Calculated properties

O/Ru(0001) with 1.3 O atoms nm⁻² adsorbed on the originally clean surface, 0.76 nm² surface cell
functional: r2SCAN+rVV10
remark: from a provisional projection
mean O-Ru ICOHP (added O bonded to 3 Ru, in an hcp hollow): -3.66 eV
mean O-Ru bond order ICOBI (added O bonded to 3 Ru, in an hcp hollow): 0.49